crystal  space group  case  theory  directionally averaged tensile surface stress [N/m]
hafnium copper phosphide HfCu2P2  P-3m1, No. 164  (10-11)-oriented surface, terminated by Cu over P  r2SCAN  0.0
(011) Zn3(HPO4)(SeO3)2·H2O surface  P-1, No. 2  terminated by ZnHSe over O  r2SCAN  0.5
RbMnF4·H2O  C2/c  (10-1) surface, ending in H over HO  r2SCAN+U  0.0
lanthanum manganese nitride LaMnN2  Pmmn, No. 59  (001)-oriented surface, terminated by N over La  r2SCAN  3.4
YZnAsO  P4/nmm  (001) surface, ending in half a plane of Zn over As  r2SCAN  -0.5
cobalt palladium phosphide CoPdP  P4/nmm, No. 129  (001)-oriented surface, terminated by Pd over P  r2SCAN  2.8
La2YMg6  P6/mmm  (11-20) surface, ending in 3 Mg over La2Y  r2SCAN  0.8
(001) SnGeTe2 surface  Pnma, No. 62  terminated by Sn over Te  r2SCAN+rVV10  0.4